DFT results

## alpha-cristobalite SiO2 (101) surface, single silanol coverage 4.9 /nm², reaction O-Cr(C5H5)* + H2O → O-Cr(OH)* + CpH (co-reactant's ligand exchange; following O-H* + CrCp2 → O-Cr(C5H5)* + CpH; the grafted Cr is bonded to one O and one OH of the surface), 1.63 nm² supercell
r²SCAN+rVV10 results
zero-point correction to the activation barrier (from the adsorbed state): -0.16 eV
zero-point correction to the transition-state energy (relative to the separated reactants): -0.03 eV
zero-point correction to the adsorption energy before reaction: 0.13 eV
zero-point correction to the reaction energy (from the separated reactants to the separated products): 0.02 eV

## Si0.5Ge0.5(100), with OH on each dimer's Si and H on its Ge, on alternate sides of the row, etch step (*Ge)2(*GeH)Si(OH) + HF(g) + H2O(g) → (*Ge)2SiF(OH) + *GeH2 + H2O(g) (HF breaking the Si-Ge dimer bond, with H2O as the proton's relay), at the Si that starts bonded to O at 1.66, Ge at 2.39, Ge at 2.39 and Ge at 2.46 Å, whose 2.46 Å bond breaks, 1.22 nm² cell
r²SCAN+rVV10 results
remark: one random arrangement of the alloy
zero-point correction to the activation barrier (from the adsorbed state): 0.02 eV
zero-point correction to the transition-state energy (relative to the separated reactants): 0.19 eV
zero-point correction to the co-adsorption energy of both molecules before reaction: 0.17 eV
zero-point correction to the reaction energy (from the separated reactants to the separated products): 0.02 eV